DFT results

- Na5Ag2Tl5 (space group R-3m): Meep, on r2SCAN wire-grid ER (365 nm) 19.5 dB, wire-grid pass-axis transmission (365 nm) 65 %
- La2RhAu (space group P21/m): Meep, on r2SCAN wire-grid ER (365 nm) 27.8 dB, wire-grid pass-axis transmission (365 nm) 67 %